Calculated properties

1. θ-CuGa$_{2}$ in P4/mmm, tetragonal: DFT-HSE06 density of states within about 0.2 eV of the Fermi energy 0.202 states/eV per atom, mean carrier speed at the Fermi energy 13.91 10⁵ m/s